DFT results

compound  system  method  remark  apparent activation barrier, referenced to the gas-phase reactant [eV]
reaction Ir(Me-amd)(CO)2* → Ir(Me-amd)(CO)* + CO* on Ir(111) precovered with 11.2 Al per nm²  1.61 nm² cell, Me-amd: N,N'-dimethylacetamidinate  rev-vdW-DF2  this method missed its lab check on clean surfaces' barriers; the barrier may be far too high, as the path may not begin at the reactant's lowest pose; the surface itself rearranges; the search may have missed a lower arrangement of the layer  -2.29
Al(CH3)3* dissociation into Al(CH3)2* and CH3* on Al-precovered Mo(321) (5.4 Al/nm²)  in-plane cell area 1.11 nm²  r²SCAN+rVV10//rev-vdW-DF2  the same calculation in rev-vdW-DF2 missed its lab check on clean surfaces' barriers; the barrier may be too low, as DFT didn't follow the whole path  -1.83
reaction O2* → 2 O* on Ru(10-15) precovered with 0.6 cymene per nm²  1.69 nm² cell, cymene: p-cymene  optB88-vdW//rev-vdW-DF2  the same calculation in rev-vdW-DF2 missed its lab check on clean surfaces' barriers; the search may have missed a lower arrangement of the layer; any barrier to entering the layer is left out  -2.94
reaction Rh(C2H4)2(acac)* → Rh(C2H4)2* + acac* on Rh(211) precovered with 7.9 O per nm²  1.78 nm² cell, acac: acetylacetonate  r²SCAN+rVV10//rev-vdW-DF2  the same calculation in rev-vdW-DF2 missed its lab check on clean surfaces' barriers; the barrier may be too high, as the path starts above the reactants' lowest state; the saddle has no imaginary mode on a rigid slab; the layer rearranges into a higher form than its reference, and a lower one may exist; any barrier to entering the layer is left out; DFT didn't follow the whole path; the slab's lower magnetic state isn't used  -0.67